First-principles data

Zn13InAsS13 (space group R3) by r²SCANh → E_form -0.94 eV per atom
Sr2Ca4Bi2MgSiO6 (space group Cmcm) by DFT-r2SCAN → E_form -2.54 eV per atom
BaTiTeO6 (space group P-31c) by DFT-r2SCAN → E_form -2.48 eV per atom
Ti₄As₃ (space group I4̄3d) by DFT-r2SCAN → E_form -0.99 eV per atom